high quartz (silica) (-1.2% isotropic strain within the (0001) plane) was studied in PBEsol, where its calculated band gap equals 5.55 eV. In experiments on unstrained SiO2 (phase not stated), the band gap is 9.0 eV (300 K).
Within LDA, AlP₂N₃ in P3m1 is found to have a calculated band gap of 0.00 eV.
Within HSE06, the indium gallium phosphide In₂Ga₃P₅ in R3m is found to have a calculated band gap of 1.68 eV. As measured, Ga0.6In0.4P (alloy, F-43m) has a band gap of 1.85 eV (approximate, 30-35 nm film made by In ion implantation into GaP(111) and annealing).
the lead aluminum hafnium oxide PbAl₂HfO₆ in R32 was studied in PBE0@PBE, where its calculated band gap equals 4.45 eV.
Within HSE06@PBE, a nanosheet of gallium(II) sulfide (+1% in-plane uniaxial strain perpendicular to the shortest lattice vector) is found to have a calculated band gap of 3.13 eV.
the Mo-Re compound MoRe in P3m1 was studied in PBE, where its calculated band gap equals 0.00 eV. In experiments on MoRe (phase not stated), the band gap is 0 eV (a metal, no gap).
Within LDA, In4P2AsSb in Cm is found to have a calculated band gap of 0.00 eV.
Within LDA, Ti₂Ta₂NbVC₆ in Amm2 is found to have a calculated band gap of 0.00 eV.